Relaxed structures from a DFT study of the aqueous cleavage of the Si-O bond of SiF3-OSO2OH (a cluster model of SiO2 in sulfuric acid) by HF; 3 further explicit waters

They can include metastable forms and fragments. Learned potentials proposed many of the starting structures.

An intermediate (4 F, 8 H, 7 O, 1 S and 1 Si atoms, singlet), relaxed in B3LYP-D4 in a continuum of water:
21
pbc="F F F"
O -0.023 -1.404 -1.843
S 0.208 -1.844 -0.471
O 0.924 -3.078 -0.318
O -1.148 -2.005 0.241
O 0.891 -0.677 0.225
Si 1.897 -0.507 1.735
F 2.795 -0.249 3.1
F 3.174 -1.049 0.909
F 1.499 1.07 1.652
F 0.933 -1.563 2.489
O -0.545 2.067 -0.058
O -2.452 0.107 0.416
O 0.008 1.161 -2.342
H -1.716 -1.096 0.292
H -0.224 1.607 -1.423
H 0.191 1.856 0.55
H -0.717 3.019 0.03
H -3.133 0.163 -0.274
H -1.859 0.883 0.273
H -0.694 1.383 -2.983
H -0.007 0.157 -2.201

The products' complex (4 F, 8 H, 7 O, 1 S and 1 Si atoms, singlet), relaxed in B3LYP-D4 in a continuum of water:
21
pbc="F F F"
O 0.196 2.056 -2.119
S 1.556 1.278 -1.782
O 2.543 1.967 -2.574
O 1.345 -0.117 -2.198
O 1.752 1.395 -0.335
Si -1.499 1.088 1.443
F -1.946 -0.158 2.366
F -0.835 2.44 2.021
F -3.018 1.727 1.45
F -1.497 0.928 -0.181
O 0.186 0.355 1.483
O 0.375 -2.27 1.211
O -0.132 -1.979 -1.292
H 0.441 -1.191 -1.622
H -0.541 1.72 -1.564
H 0.261 -0.645 1.446
H 0.843 0.731 0.821
H -0.265 -2.808 1.709
H 1.25 -2.65 1.396
H -1.072 -1.732 -1.384
H 0.058 -2.136 -0.297

An intermediate (4 F, 8 H, 7 O, 1 S and 1 Si atoms, singlet), relaxed in B3LYP-D4 in a continuum of water:
21
pbc="F F F"
O -0.473 1.85 1.118
S -0.912 1.857 -0.283
O -2.138 2.577 -0.509
O 0.165 2.223 -1.207
O -1.145 0.317 -0.641
Si -1.96 -0.924 0.129
F -3.177 0.019 0.711
F -2.968 -1.886 -0.682
F -1.493 -1.396 1.6
F 1.74 -1.165 -0.055
O 2.06 0.555 -1.769
O -0.591 -1.995 -0.59
O 1.461 0.288 1.899
H 1.607 -0.378 1.105
H 1.984 -0.205 -1.054
H 2.928 0.99 -1.673
H 1.337 1.244 -1.561
H 0.364 -1.719 -0.382
H -0.662 -2.957 -0.464
H 1.16 -0.218 2.677
H 0.712 0.924 1.632

An intermediate (4 F, 8 H, 7 O, 1 S and 1 Si atoms, singlet), relaxed in B3LYP-D4 in a continuum of water:
21
pbc="F F F"
O 1.793 -1.344 -2.8
S 0.937 -0.544 -1.964
O -0.473 -0.544 -2.329
O 1.462 0.819 -1.753
O 0.93 -1.232 -0.526
Si 1.596 -0.916 0.966
F 1.321 0.508 1.669
F 3.082 -0.492 0.404
F 2.179 -2.093 1.897
F 0.14 2.72 -1.015
O -1.692 1.937 0.624
O -0.107 -1.489 1.588
O -1.976 -0.48 -0.012
H 0.675 1.925 -1.325
H -1.855 0.93 0.376
H -1.603 -0.574 -0.924
H -0.972 2.286 0.015
H -0.897 -1.155 1.068
H -0.305 -1.414 2.538
H -2.884 -0.826 -0.033
H -1.351 1.977 1.537
